compound & symmetry & method & power reflection coefficient at 589 nm [%] & 589 nm refractive index & 589 nm extinction coefficient & 193 nm refractive index & 193 nm extinction coefficient \\
\hline
Hf$_{2}$VPb & P4/mmm, #123 & LDA & 49.61 & 4.025 & 2.588 & 1.072 & 2.096 \\